Simulation summary

## OH-terminated a-HfO2, 6.7 OH/nm², etch step *Hf + *OH + HF(g) + NH3(g) → *Hf-F + H2O(g) + NH3(g) (HF turning OH into H2O, with NH3 as the proton's relay), 1.19 nm² cell
HSE06-D3(BJ)//r2SCAN+rVV10 results
remark: not checked against measurements; a better way to the gas may need less; one patch of a glass that a learned potential made; the product is barely a minimum
total desorption energy of both gaseous products: 1.90 eV